[PET-OMat-S+D3(BJ) (machine-learned potential)] LaAsO₄ (I4₁/amd) (remark: without LO-TO splitting): highest-frequency Γ mode without LO–TO splitting = 823 1/cm
[GGA-PBE] ZrSSe (I212121): ρ_calc = 3.195 g cm⁻³, mean nearest-neighbor separation = 2.461 Å, cell parameter a = 6.158 Å, lattice parameter b = 6.318 Å, unit-cell parameter c = 10.81 Å, mean distance between the zirconium site and the 4 closest atoms = 2.483 Å
[RPBE] TiZrSi₂ (Pmn2₁), -1% biaxial strain in the (001) plane: electronic density of states near the Fermi level (within about 0.2 eV) = 0.298 states/eV per atom
[PBE+D3(BJ)] AlMg (R3̄m), +1.5% uniaxial strain along [1-100], other dimensions held: electronic density of states near the Fermi level (within about 0.2 eV) = 0.412 states/eV per atom, avg. Fermi velocity vF = 11.77 10⁵ m/s
[GFN1-xTB (tight binding)] SiGe (P6̄m2): atomic volume = 23.2 A^3/atom
[GGA-PBEsol] AlGaN₂ (P3m1), -3% biaxial strain in the (0001) plane: atomic volume = 10.4 A^3/atom
[EAM (force field)] D023 ZrAl3 (I4/mmm), +3% biaxial strain in the (001) plane: energy relative to the unstrained structure = 0.818 meV per atom, mean biaxial stress (tension positive) = 0.090 GPa
[revPBE] Hf₂ZrBa₃O₉ (P4/mmm), -3% uniaxial strain along [001]: calculated VBM–CBM gap = 3.29 eV